DFT results

With r²SCAN, we obtain for an In atom (neighbours O at 2.16, 2.19, 2.20, 2.21 and 2.24 Å; H at 1.89 Å; nearest metal Ga at 3.09 Å; 1.89 Å from the defect) at interstitial H (charge -1; as H on metal; nearest metals In at 1.9 Å, In at 2.0 Å, Ga at 2.7 Å, Ga at 2.8 Å and Zn at 3.0 Å) in amorphous InGaZnO4 quenched at 3 K/ps (remark: not checked against measurements; a learned potential made the glass; usually not the lowest form at this charge; without the cell's charged background, about 0.2 eV higher per unit of positive charge; with the core hole its sign may differ) an initial-state indium 1s core-electron binding energy minus its mean value in the film without defects of -0.05 eV and an initial-state contribution to the In 1s binding energy shift, referenced to the same atom with no defect present of -0.08 eV.